SV2Zr (Cmcm, orthorhombic) by PET-OMat-S (machine-learned potential) => volume 14.8 Å³/atom
C8H5BrN2O6 (P-1, triclinic) by DFT-LDA (remark: doubtful: it includes the strain energy of another functional's geometry) => energy of formation -0.35 eV/atom
CGaV2 MAX phase, (10-10) plane strained biaxially by +2.4% by GGA-PBEsol => density of states within about 0.2 eV of the Fermi level 0.595 states/eV per atom, energy relative to the unstrained cell 16.28 meV/atom, mean in-plane stress, positive in tension 9.000 GPa
SrCuTeF (P4/nmm) by GGA-PBEsol => energy of formation -1.91 eV/atom